Calculated properties

compound  case  theory  remark  min. principal dielectric constant (static)  intermediate principal value of the static permittivity tensor  largest principal component of the total (electronic + ionic) static dielectric tensor
SrTiO<sub>3</sub>/SrHfO<sub>3</sub> superlattice (perovskite structure, (111) orientation)  stress-free P-1 phase, 3/1 cation-plane repeat, pseudocubic a ≤ b ≤ c, monodomain, clamped (constant strain) at 0 K  DFT (LDA)  the same calculation in r2SCAN+rVV10 missed its lab check; omits the quantum motion that keeps real SrTiO3 non-polar  94.9  135  175